With r2SCAN molecular dynamics, we obtain for one impact of a neutral 25 eV H atom on m-HfO2(-111) fluorinated to 18.3 F atoms/nm² (target at 0 K, bombarded at normal incidence, line of incidence 1.14 Å from F (1.0 Å above the surface) and 1.30 Å from Hf (0.5 Å deep), depth zero at the highest host atom, negative on the vacuum side) (remark: one trajectory, not a mean) a nearest-neighbor distance of the projectile at t = 0.1 fs of 2.82 Å, a nearest-neighbor distance of the projectile at t = 1 fs of 2.26 Å, a nearest-neighbor distance of the projectile at t = 2 fs of 1.75 Å, a nearest-neighbor distance of the projectile at t = 2.9 fs of 1.34 Å, a nearest-neighbor distance of the projectile at t = 3.8 fs of 1.18 Å and a nearest-neighbor distance of the projectile at t = 4.8 fs of 1.35 Å.
Calculations on one impact of a neutral 15 eV He atom on bare W(100) (incident along the normal, on a line that passes 0.93 Å from W at the top and 1.44 Å from W 1.5 Å below the top, slab at 0 K, depths below the host's highest atom, negative above it) with r2SCAN molecular dynamics (remark: one trajectory, not a mean) yield a nearest-neighbor distance of the projectile at t = 0.5 fs of 3.50 Å, a nearest-neighbor distance of the projectile at t = 2.9 fs of 2.88 Å, a nearest-neighbor distance of the projectile at t = 5.3 fs of 2.27 Å, a nearest-neighbor distance of the projectile at t = 7.8 fs of 1.70 Å, a nearest-neighbor distance of the projectile at t = 10.5 fs of 1.27 Å and a nearest-neighbor distance of the projectile at t = 13.6 fs of 1.53 Å.
With r2SCAN molecular dynamics, we obtain for one impact of a neutral 75 eV Ar atom on pristine Si(100) in the p(2×2) asymmetric-dimer structure (incidence: normal, aim offset: 0.1 Å from the highest Si, impact parameters: 0.10 Å (Si, top) and 1.82 Å (Si, 1.4 Å below top), slab: 0 K, depth origin: highest host atom (negative = above)) (remark: one trajectory, not a mean) a nearest-neighbor distance of the projectile at t = 0.7 fs of 3.78 Å, a nearest-neighbor distance of the projectile at t = 4.1 fs of 3.13 Å, a nearest-neighbor distance of the projectile at t = 7.5 fs of 2.48 Å, a nearest-neighbor distance of the projectile at t = 11 fs of 1.85 Å, a nearest-neighbor distance of the projectile at t = 14.7 fs of 1.31 Å and a nearest-neighbor distance of the projectile at t = 16.4 fs of 1.25 Å.
With r2SCAN molecular dynamics, we obtain for one impact of a neutral 6.8 eV Xe atom on bare Pt(111) (incident at 30° from the normal, on a line that passes 1.11 Å from Pt at the top and 1.77 Å from Pt at the top, slab at 0 K, depths below the host's highest atom, negative above it) (remark: one trajectory, not a mean) a nearest-neighbor distance of the projectile at t = 159.7 fs of 2.74 Å, a nearest-neighbor distance of the projectile at t = 201.7 fs of 3.18 Å, a nearest-neighbor distance of the projectile at t = 237.7 fs of 3.48 Å, a nearest-neighbor distance of the projectile at t = 309.7 fs of 4.21 Å and a nearest-neighbor distance of the projectile at t = 345.7 fs of 4.63 Å.
With r2SCAN molecular dynamics, we obtain for one impact of a neutral 25 eV Cl atom on Mo(110) without adsorbates (normal impact, in-plane distance from the aim point 0.87 Å for outermost-layer Mo and 0.84 Å for Mo at depth 2.1 Å, sample at 0 K, depths referenced to the topmost host atom, negative outward) (remark: one trajectory, not a mean) a nearest-neighbor distance of the projectile at t = 32.2 fs of 1.85 Å, a nearest-neighbor distance of the projectile at t = 42.2 fs of 1.89 Å, a nearest-neighbor distance of the projectile at t = 51 fs of 2.47 Å, a nearest-neighbor distance of the projectile at t = 59.6 fs of 3.10 Å and a nearest-neighbor distance of the projectile at t = 68.5 fs of 3.52 Å.
Calculations on one impact of a neutral 25 eV Ar atom on initially bare Cu(111), after adding 9.1 Cl per nm² (incident along the normal, aimed at a point 0.1 Å from the middle of the widest gap between the top atoms, on a line that passes 0.09 Å from Cu 0.5 Å below the top and 1.39 Å from Cu 2.5 Å below the top, slab at 0 K, depths below the host's highest atom, negative above it) with r2SCAN molecular dynamics (remark: one trajectory, not a mean) yield a nearest-neighbor distance of the projectile at t = 1.2 fs of 3.73 Å, a nearest-neighbor distance of the projectile at t = 7.1 fs of 3.34 Å, a nearest-neighbor distance of the projectile at t = 13 fs of 2.69 Å, a nearest-neighbor distance of the projectile at t = 19 fs of 2.04 Å, a nearest-neighbor distance of the projectile at t = 25.5 fs of 1.45 Å and a nearest-neighbor distance of the projectile at t = 28.3 fs of 1.38 Å.
Calculations on one impact of a neutral 15 eV Ar atom on rearranged form of amorphous Si3N4 with NH2 and NH (incident along the normal, aimed at a point 0.1 Å from the middle of the widest gap between the top atoms, on a line that passes 1.87 Å from H 2.1 Å below the top and 0.54 Å from N 3.1 Å below the top, slab at 0 K, depths below the host's highest atom, negative above it) with r2SCAN molecular dynamics (remark: one trajectory, not a mean; a learned potential made the glass) yield a nearest-neighbor distance of the projectile at t = 63.9 fs of 2.40 Å, a nearest-neighbor distance of the projectile at t = 91.5 fs of 2.44 Å, a nearest-neighbor distance of the projectile at t = 172.5 fs of 2.30 Å, a nearest-neighbor distance of the projectile at t = 222 fs of 3.01 Å, a nearest-neighbor distance of the projectile at t = 272.6 fs of 2.70 Å and a nearest-neighbor distance of the projectile at t = 337.5 fs of 3.28 Å.
With r2SCAN molecular dynamics, we obtain for one impact of a neutral 35 eV Ar atom on free sheet of graphene (normal impact, aim point at in-plane distances of 1.10 and 1.11 Å from two outermost-layer C atoms, sample at 0 K, depths referenced to the topmost host atom, negative outward) (remark: one trajectory, not a mean) a nearest-neighbor distance of the projectile at t = 62.1 fs of 3.21 Å, a nearest-neighbor distance of the projectile at t = 86.9 fs of 3.19 Å and a nearest-neighbor distance of the projectile at t = 110.3 fs of 3.57 Å.
With r2SCAN molecular dynamics, we obtain for one impact of a neutral 5 eV F atom on rearranged form of amorphous SiO2 with F (incident along the normal, aimed at a point 0.1 Å from the highest Si atom, on a line that passes 0.89 Å from F 0.8 Å above the top and 0.10 Å from Si 0.4 Å below the top, slab at 0 K, depths below the host's highest atom, negative above it) (remark: one trajectory, not a mean; a learned potential made the glass) a nearest-neighbor distance of the projectile at t = 1.3 fs of 2.85 Å, a nearest-neighbor distance of the projectile at t = 10.1 fs of 2.26 Å, a nearest-neighbor distance of the projectile at t = 19 fs of 1.71 Å, a nearest-neighbor distance of the projectile at t = 24.8 fs of 1.53 Å, a nearest-neighbor distance of the projectile at t = 32.3 fs of 1.77 Å and a nearest-neighbor distance of the projectile at t = 47 fs of 1.84 Å.
Calculations on one impact of a neutral 25 eV Ar atom on monolayer of MoS2 (incident along the normal, on a line that passes 1.44 Å from S at the top and 1.89 Å from S at the top, slab at 0 K, depths below the host's highest atom, negative above it) with r2SCAN molecular dynamics (remark: one trajectory, not a mean) yield a nearest-neighbor distance of the projectile at t = 1.2 fs of 3.71 Å, a nearest-neighbor distance of the projectile at t = 7.1 fs of 3.12 Å, a nearest-neighbor distance of the projectile at t = 13.1 fs of 2.57 Å, a nearest-neighbor distance of the projectile at t = 19.2 fs of 2.11 Å, a nearest-neighbor distance of the projectile at t = 26.3 fs of 1.88 Å and a nearest-neighbor distance of the projectile at t = 38.3 fs of 2.10 Å.